| compound | case | theory | remark | ΔE vs. rutile [meV per formula unit] |
|---|---|---|---|---|
| TiO<sub>2</sub>:Zn,Ta (α-PbO<sub>2</sub> type, 2 Zn_Ti + 4 Ta_Ti per 12 f.u.) | minimum-energy configuration among those examined, at zero applied stress | HSE06 on r2SCAN+rVV10 geometries | the same calculation in r2SCAN+rVV10 missed its lab check; these methods wrongly put other TiO2 phases below rutile; the α-PbO2-type cell's phonons weren't tested | -6.5 |
| TiO<sub>2</sub>:Be,W (α-PbO<sub>2</sub> type, 1 Be_Ti + 1 W_Ti per 16 f.u.) | minimum-energy configuration among those examined, at zero applied stress | DFT (LDA) | the same calculation in r2SCAN+rVV10 missed its lab check; the rutile cell is partly reconstructed; the rutile cell can't hold a distortion that may lower it; the α-PbO2-type cell is partly reconstructed; these methods wrongly put other TiO2 phases below rutile; the α-PbO2-type cell's phonons weren't tested | -12.5 |
| anatase TiO2 with 1 La for Ti and 1 interstitial Li in 16 formula units | lowest arrangement found, stress-free | HSE06 on r2SCAN+rVV10 geometries | the same calculation in r2SCAN+rVV10 missed its lab check; the rutile cell is partly reconstructed; the rutile cell can't hold a distortion that may lower it; these methods wrongly put other TiO2 phases below rutile | -118.7 |
| TiO<sub>2</sub>:Mg,Sb (α-PbO<sub>2</sub> type, 2 Mg_Ti + 4 Sb_Ti per 12 f.u.) | minimum-energy configuration among those examined, at zero applied stress | DFT (LDA) | the same calculation in r2SCAN+rVV10 missed its lab check; these methods wrongly put other TiO2 phases below rutile; the α-PbO2-type cell's phonons weren't tested | 2.3 |
| anatase-phase TiO<sub>2</sub> in which 2 Y and 1 Mo replace Ti atoms in a cell of 16 formula units | minimum-energy configuration among those examined, at zero applied stress | HSE06 on r2SCAN+rVV10 geometries | the same calculation in r2SCAN+rVV10 missed its lab check; the rutile cell is partly reconstructed; the rutile cell can't hold a distortion that may lower it; these methods wrongly put other TiO2 phases below rutile | -89.3 |
| TiO<sub>2</sub>:Pb,Ta (α-PbO<sub>2</sub> type, 1 Pb_Ti + 2 Ta_Ti per 16 f.u.) | minimum-energy configuration among those examined, at zero applied stress | DFT (LDA) | the same calculation in r2SCAN+rVV10 missed its lab check; the rutile cell can't hold a distortion that may lower it; the α-PbO2-type cell is partly reconstructed; these methods wrongly put other TiO2 phases below rutile; the α-PbO2-type cell's phonons weren't tested | -64.4 |
| anatase-phase TiO<sub>2</sub> in which 1 Zn and 1 W replace Ti atoms in a cell of 16 formula units | minimum-energy configuration among those examined, at zero applied stress | DFT (LDA) | the same calculation in r2SCAN+rVV10 missed its lab check; these methods wrongly put other TiO2 phases below rutile | 4.9 |
| anatase TiO2 with 1 Mg for Ti and 2 Sb for Ti in 16 formula units | lowest arrangement found, stress-free | HSE06 on r2SCAN+rVV10 geometries | the same calculation in r2SCAN+rVV10 missed its lab check; the rutile cell can't hold a distortion that may lower it; these methods wrongly put other TiO2 phases below rutile | -37.4 |